Simulation summary

With r²SCAN, we obtain for the (111) face of CaIn₂Pd in Cmcm a hydrogen adsorption energy calculated with the r²SCAN functional of -0.15 eV, a r²SCAN adsorption energy of CO of -0.68 eV and an atomic hydrogen adsorption energy minus CO adsorption energy from the r²SCAN meta-GGA of 0.53 eV.
Calculations on the (100) face of CuGa₂Rh in P2₁ with RPA, on RPBE's structures yield a hydrogen adsorption energy in the random phase approximation of -0.13 eV.
Calculations on Hg₃O₆V₂ in P-1 with r2SCAN+rVV10 yield a V/N of 15.0 Å3/atom.
Calculations on Na2Ba4C12H7 in P-3m1 with r2SCAN+rVV10 yield a formation energy with respect to competing phases of 10 meV/atom and an electronic DOS g(E_F) of 0.13 per eV per atom.
Calculations on interstitial Cu in Li2Zn5TiS8 in P-4 with r²SCAN yield a net spin moment change of the simulation cell after inserting one copper atom of 1 μB.
With r²SCAN, we obtain for CuLa₂Te in R-3m a mass density of 6.19 g/cm³, a formation energy with respect to competing phases of 127 meV/atom, a cohesive energy of 4.38 eV/atom and an electronic DOS g(E_F) of 1.00 per eV per atom.
Calculations on lithium ditellurite in P2₁ with r²SCAN yield a modulus of elasticity in shear of 27 GPa and a modulus of elasticity of 63 GPa.
With HSE06, we obtain for Ba16Hf8S35 in P1 a computed band gap E_g of 0.65 eV.